First-principles data

clean Cu(100) surface, surface Cu atom (bonded to 8 Cu, and to O of the adsorbate; 0.1 Å above the adsorbate-free surface's top heavy atom) beside intact adsorbed HCOOH, coverage 0.99 per nm² / r2SCAN ΔSCF on r2SCAN+rVV10 geometries / binding energy of the Cu 2p3/2 photoemission line (zero at the Fermi level, calibrated using one measured line): 932.39 eV / copper 2p3/2 core-electron binding energy shift (ΔCEBE) from the same level in the substrate: -0.41 eV / initial-state contribution to the substrate-referenced copper 2p3/2 binding-energy shift: -0.55 eV / Cu 2p3/2 core-level shift from the substrate line (final-state part only): 0.14 eV
bare Cu2O(111), surface Cu atom (bonded to O, and to Cl of the adsorbate; 0.7 Å below the adsorbate-free surface's top heavy atom; Cu-O 1.89 Å, Cu-adsorbate Cl 2.24 Å) beside reacted SiCl4 (split into Cl3Si (on Cu and O) and Cl (on Cu)), coverage 0.81 per nm² / HSE06 ΔSCF on r2SCAN+rVV10 geometries (remark: its lab check passed, but had no case like this; another termination may be more stable; the surface is metastable, as it has a lower form; includes a rearrangement of the slab; its calibration, in a metal, may not carry over; other products may be lower; less sure for a transition metal in a compound) / binding energy E_b of the copper 2p3/2 level with respect to the vacuum level of the surface without adsorbates (calibrated to one measured line): 937.95 eV